Simulation summary

formula & symmetry & observed & functional & result \\
\hline
antimony oxysulfide (Sb2OS2) & P2_1/c & Sb2OS2 (kermesite, P-1): density = 4.68 g/cm³ & r2SCAN+D4 & density 4.93 g/cm³ \\
NaCu2SbS4 & I-42m & - & r2SCAN & density 3.84 g/cm³; energy above competing phases 58 meV/atom; cohesive energy 3.39 eV/atom \\
CsCaAs & P4/nmm & - & r2SCAN+rVV10 & density 3.78 g/cm³; energy above competing phases -107 meV/atom; cohesive energy 3.10 eV/atom \\
BNT (NaBiTi2O6) & R-3 & Na0.5Bi0.5TiO3 (alloy, rhombohedral perovskite, R3c): density = 6.01 g/cm³ (ceramic, X-ray density, powder XRD Rietveld) & r2SCAN & density 6.16 g/cm³; energy above competing phases 25 meV/atom; cohesive energy 5.61 eV/atom \\